First-principles data

According to r2SCAN+U, Sr2CoGe2O7 in P-421m has a formation energy of -2.4 eV per atom.
According to r²SCAN, Ag2Pt in P-3m1, no. 164 has a formation energy of -0.1 eV per atom.
At the r²SCAN level, TlSe-type thallium indium sulfide in I4/mcm, no. 140 shows a formation energy of -0.7 eV per atom.
According to r2SCAN+rVV10, AlC2Hf3 MAX phase in P6_3/mmc, no. 194 has a formation energy of -0.9 eV per atom.
According to r²SCAN, rubidium calcium fluorocarbonate in P-62m, no. 189 has a formation energy of -2.6 eV per atom.
At the r²SCAN level, Ga3OsU in Pm-3m, no. 221 shows a formation energy of -0.4 eV per atom.
At the r²SCAN level, Mg4SrTl2 in P4_2/mnm, no. 136 shows a formation energy of -0.2 eV per atom.
At the HSE06 level, chalcopyrite zinc silicon diarsenide shows a formation energy of -0.3 eV per atom. In experiments on ZnSiAs2 (I-42d), the formation enthalpy is -92.9 kJ/mol.
At the r²SCAN level, MoN2Ti in P2_1/m, no. 11 shows a formation energy of -1.1 eV per atom.
According to PBEsol, Hf3MgN4 in Pm-3m, no. 221 has a formation energy of -1.8 eV per atom.
According to r²SCAN, Ba2SiTe4 in P2_1, no. 4 has a formation energy of -1.3 eV per atom.
According to PBEsol, GeSiTb2 in Amm2, no. 38 has a formation energy of -0.9 eV per atom.
According to r2SCAN+rVV10, BaCl2F2Pb in P4/nmm, no. 129 has a formation energy of -2.9 eV per atom.
At the HSE06 level, Bi12O20Ru in I23, no. 197 shows a formation energy of -1.1 eV per atom.
At the r²SCAN level, Li2SrZn2Si2 in C2/m shows a formation energy of -0.3 eV per atom.
At the HSE06 level, strontium tellurate in Pbcn, no. 60 shows a formation energy of -1.8 eV per atom.